First-principles data

Within DFT (LDA), Ca6SeTe3S2 [C2, #5] (remark: doubtful: it includes the strain energy of another functional's geometry) is found to have an E_form of -2.0 eV per atom. InGaS2Se [Cmc21, #36] (uniaxial [010] strain of -2.25%) was studied in SevenNet-0+D3(BJ) (machine-learned potential) (remark: without LO-TO splitting), where its highest Γ-point phonon frequency equals 344 cm-1. Rb2LiYI6 [Fm-3m, #225] was studied in WC, where its average volume per atom equals 41 A^3/atom. ordered In0.8Ga0.2As0.2Sb0.8 [Imm2, #44] (external pressure of 6 GPa) was studied in r²SCAN+SOC, where its computed minimum vertical band gap equals 0.160 eV. Ta2NiIrPt2Zn2 [C222] (-0.8% biaxial strain in the (001) plane) was studied in PBEsol+DMFT, where its largest persistent d-electron local moment in the paramagnet equals 0.242 μB, its largest instantaneous d-shell magnetic moment equals 1.013 μB and its ratio of the quasiparticle effective mass to the band mass equals 1.248. TiNb2Mo3 [Cmmm] was studied in hybrid DFT (HSE06), where its E_form equals -0.1 eV per atom. Within HISS, Ga5Al2As4Sb3 [R3m, #160] (under biaxial strain of -1.5% in the (10-10) plane) is found to have a computed band gap of 0.6 eV. Ti3Cu2Al [P4/mmm, #123] was studied in rSCAN, where its electronic density of states near the Fermi level (within about 0.2 eV) equals 0.993 states/eV per atom. Within DFT (r2SCAN), IrAsTe [Pmn21, #31] is found to have an E_form of -0.5 eV per atom. Ti2C [P-31m, #162] was studied in DFT (r2SCAN), where its average volume per atom equals 13 A^3/atom. Within LAK, NiLi7 [Fm-3m, #225] is found to have an average volume per atom of 17 A^3/atom. Within r²SCAN+rVV10, ZrCo2P2 [P-3m1, #164] (external pressure of 4.5 GPa) is found to have an electronic density of states near the Fermi level (within about 0.2 eV) of 0.788 states/eV per atom. Nb3Cu2 [I4/mmm] was studied in SevenNet-0 (machine-learned potential) (remark: doubtful: it relaxed to a cell whose proportions differ from the given one's by over 8%), where its lowest optical phonon frequency at Γ (imaginary shown as negative) equals 89.76 cm-1. W3Mo6MnCr2 [Imm2, #44] was studied in DFT (PBEsol), where its electronic density of states near the Fermi level (within about 0.4 eV) equals 0.758 states/eV per atom, its Γ-point frequency of the computational cell's topmost phonon branch equals 281.0 cm-1 and its ΔE_mix vs. F-43m WMo2Cr and F-43m WMo2Mn equals -4.019 meV per atom. Within DD-RSH-CAM, BaCdOTe [P63mc] is found to have a computed band gap of 2.9 eV. Within PET-OMat-S (machine-learned potential), Pt6MgAl [Fm-3m] is found to have an average volume per atom of 15 A^3/atom. HfInSe [P4/nmm, #129] was studied in DFT (r2SCAN), where its computed band gap equals 0.0 eV. Within MS1, ScFeGa5 [P4/mmm, #123] is found to have an E_form of -0.4 eV per atom. Within hybrid DFT (HSE06), MgHN [Ama2, #40] is found to have a computed minimum vertical band gap of 3.973 eV. V3Rh2Pt [P4/mmm, #123] was studied in hybrid DFT (HSE06), where its lowest optical phonon frequency at Γ (imaginary shown as negative) equals 75.51 cm-1. LaPtAlSi2 [I4mm] was studied in r²SCAN+D3(BJ)-ATM, where its computed band gap equals 0.0 eV. Within hybrid DFT (HSE06), ZrMgSi [P-6m2] (remark: without LO-TO splitting) is found to have a highest Γ-point phonon frequency of 457 cm-1. Within DFT (PBEsol), V8Rh [I4/mmm] (-1.2% uniaxial strain along [001]) is found to have a computed band gap of 0.0 eV. Sn2CGe [P63mc, #186] (under biaxial strain of -1.2% in the (10-10) plane) was studied in DFT (PBEsol), where its average volume per atom equals 21 A^3/atom.